First-principles data

Mg4YAu5 (space group P4/mmm), Cd substituting for Mg (next to 8 Au and 6 Mg), 1 in 16 by SOGGA => electronic density of states near the Fermi level (within about 0.4 eV) 0.386 states/eV per atom
orthorhombic Ta2O5 (space group Cmcm), neutral vacancy on the tantalum sublattice (V(Ta)), O-rich limit, 42-atom supercell by HSE06 hybrid DFT (remark: doubtful: it includes the strain energy of another functional's geometry) => E_form 5.33 eV